Calculated properties

[HISS] molecule of O2 occupying an interstice of an amorphous InGaZnO4 network quenched at 270 kelvin per picosecond, at a site beside a void where it rests at charge 0 as a triplet O2 molecule, with O bonded to no metal, and O bonded to no metal (remark: a learned potential made the glass; not checked against measurements, and a related check on crystals missed; one site in one model; includes a lasting rearrangement of the glass): effective Hubbard correlation energy U of the defect = -0.11 eV
[TASK] Si-for-C substitution in the near-interface region of the SiO2/4H-SiC(11-20) stack, 2.0 Å into the 4H-SiC from interface 2, at a site bonded to 4 Si (remark: one site in one model; the same calculation in HSE06 missed its lab check): effective correlation energy U for defect charge q = 0 = 2.98 eV